Simulation summary

compound & space group & method & energy width ΔE of the hyperbolic window [eV] & interband ε$_{2}$ averaged over 800–2500 nm \\
\hline
Mg$_{3}$Au$_{2}$ & #164 & r2SCAN & 0.00 & 19 \\